{"compound": "zinc perrhenate", "space_group": "P-3m1", "system": "2D sheet, thickness 1 layer", "method": "HSE03", "calculated band gap [eV]": 5.29}
{"compound": "MgNiN", "space_group": "P4/mmm", "system": "(110) surface plane, d_slab = 6.6 Å", "method": "DFT-PBEsol", "mean distance to the nearest neighbour [Å]": 1.901, "distance between the film's outermost nuclei [Å]": 4.588, "shortest distance between two atoms [Å]": 1.770}